DFT results

| compound | space group | case | method | true shear stress at a shear strain of 21% [GPa] | true shear stress at a shear strain of 24.5% [GPa] | true shear stress at a shear strain of 28% [GPa] | true shear stress at a shear strain of 31.5% [GPa] | true shear stress at a shear strain of 35% [GPa] | true shear stress at a shear strain of 38.5% [GPa] |
|---|---|---|---|---|---|---|---|---|---|
| cubic boron phosphide | F-43m, no. 216 | pure shear stress on the (111) plane in the [1-10] direction | r²SCAN | 26.4 | 28.4 | 29.6 | 30.5 | 30.3 | 26.1 |